First-principles data

crystal  symmetry  case  method  remark  result
monoclinic HfO2  P21/c  W on Hf's site next to interstitial H, in its lowest form at each charge  DD-r²SCAN  the supercell may bias an open shell's anisotropy; not checked against measurements  gradient of formation energy against tensile biaxial strain, (001) plane, charge -1, p-type limit (E_F at VBM) -85 meV/%; strain sensitivity of the charged-state formation energy at the VBM, q = -1, uniaxial tensile stress along [100], signed per unit tensile strain -86 meV/%
hexagonal GeO₂  -  germanium-site aluminum, in its lowest form at each charge  DD-r²SCAN  the supercell may bias an open shell's anisotropy; not checked against measurements  gradient of formation energy against tensile biaxial strain, (001) plane, charge +1, p-type limit (E_F at VBM) -12 meV/%; lowest slope of formation energy vs. tensile strain among defect orientations, uniaxial stress along [100], charge +1, Fermi level at the valence band maximum -4 meV/%; upper limit over orientations of the formation energy vs. tensile strain slope, uniaxial stress along [100], charge +1, Fermi energy at the valence band edge -4 meV/%
β-N₄Si₃  -  silicon-site phosphorus neighboring oxygen in an interstitial position, in its lowest form at each charge  r2SCAN meta-GGA  the supercell may bias an open shell's anisotropy; not checked against measurements  rate of change of formation energy with (001) in-plane biaxial tensile strain at charge 0 -231 meV/%; minimum ∂E_form/∂ε over orientations, uniaxial tension along [100] with lateral relaxation, charge state 0 -93 meV/%; highest slope of formation energy vs. tensile strain among defect orientations, uniaxial stress along [100], charge 0 -41 meV/%
MgO  -  oxygen-site phosphorus, in its lowest form at each charge  HSE06 hybrid DFT  the supercell may bias an open shell's anisotropy; not checked against measurements  rate of change of formation energy with (001) in-plane biaxial tensile strain at charge 0 -294 meV/%; minimum ∂E_form/∂ε over orientations, uniaxial tension along [110] with lateral relaxation, charge state 0 -168 meV/%; highest slope of formation energy vs. tensile strain among defect orientations, uniaxial stress along [110], charge 0 -112 meV/%
A-type La₂O₃  -  lanthanum-site vanadium, in its lowest form at each charge  HSE06 hybrid DFT  the supercell may bias an open shell's anisotropy; not checked against measurements  gradient of formation energy against tensile biaxial strain, (001) plane, charge +1, p-type limit (E_F at VBM) 181 meV/%; lowest slope of formation energy vs. tensile strain among defect orientations, uniaxial stress along [100], charge +1, Fermi level at the valence band maximum 22 meV/%; upper limit over orientations of the formation energy vs. tensile strain slope, uniaxial stress along [100], charge +1, Fermi energy at the valence band edge 35 meV/%
sapphire (Al₂O₃)  -  aluminum-site magnesium, in its lowest form at each charge  DD-r²SCAN  the supercell may bias an open shell's anisotropy; not checked against measurements  rate of change of formation energy with (001) in-plane biaxial tensile strain at charge 0 -167 meV/%; minimum ∂E_form/∂ε over orientations, uniaxial tension along [100] with lateral relaxation, charge state 0 -77 meV/%; highest slope of formation energy vs. tensile strain among defect orientations, uniaxial stress along [100], charge 0 -50 meV/%
N₂OSi₂  Cmc2₁, orthorhombic  silicon-site cobalt, in its lowest form at each charge  HSE06 hybrid DFT  the supercell may bias an open shell's anisotropy; not checked against measurements  gradient of formation energy against tensile biaxial strain, (001) plane, charge -1, p-type limit (E_F at VBM) -163 meV/%; strain sensitivity of the charged-state formation energy at the VBM, q = -1, uniaxial tensile stress along [100], signed per unit tensile strain -94 meV/%
α-quartz O₂Si  -  oxygen-site nitrogen neighboring copper in an interstitial position, in its lowest form at each charge  HSE06 hybrid DFT  the supercell may bias an open shell's anisotropy; not checked against measurements  gradient of formation energy against tensile biaxial strain, (001) plane, charge +2, p-type limit (E_F at VBM) -29 meV/%; lowest slope of formation energy vs. tensile strain among defect orientations, uniaxial stress along [100], charge +2, Fermi level at the valence band maximum -29 meV/%; upper limit over orientations of the formation energy vs. tensile strain slope, uniaxial stress along [100], charge +2, Fermi energy at the valence band edge 5 meV/%